DFT results

ordered ZnS<sub>0.5</sub>Te<sub>0.5</sub> (R3m), neutral vacant zinc site (next to 3 S and 1 Te), 32-atom cell, from the pure elements
functional: DFT-r2SCAN
remark: doubtful
ΔE<sub>f</sub>: 2.66 eV